Computed values

When V2S3 (space group P21/m) is calculated with DFT (r2SCAN), the avg. Bader charge (V) is 1.49 e and the avg. Bader charge (S) is -0.99 e.
We ran DFT (r2SCAN) on Mg5Zn3 (space group P63/mcm) and found that its small-sphere absorption in water over the 400–700 nm range is 5.6 μm²/μm³ and its small-sphere absorption in water over the 700–1350 nm range is 1.3 μm²/μm³.